DFT results

MnPd3Zn4 in P4/mmm, (001) plane strained biaxially by +1% | MACE-MPA-0 (machine-learned potential) | elastic strain energy: 0.465 meV/atom | mean in-plane stress σ∥ (positive = tensile): 0.563 GPa
AlBSb2 in R3m, +2.25% biaxial strain in (10-10), no Poisson relaxation | MACE-MPA-0 (machine-learned potential) | elastic strain energy: 10.99 meV/atom | mean in-plane stress σ∥ (positive = tensile): 3.138 GPa
Hg2Cd6S7Se in P3m1, (11-20) plane strained biaxially by -1% | PET-OMAD-S (machine-learned potential) | elastic strain energy: 1.178 meV/atom | mean in-plane stress σ∥ (positive = tensile): -0.726 GPa
Mn2Co3Pt4Ni3 in P2/m, (001) plane strained biaxially by +3% | MACE-MPA-0 (machine-learned potential) | elastic strain energy: 13.83 meV/atom | mean in-plane stress σ∥ (positive = tensile): 4.893 GPa